First-principles data

Compound  Space group  Method  Remark  ΔE_mix vs. F4̄3m CdO and F4̄3m ZnO [meV per atom]
ZnCd3O4  P-43m  PBE0  doubtful: it includes the strain energy of another functional's geometry  16.60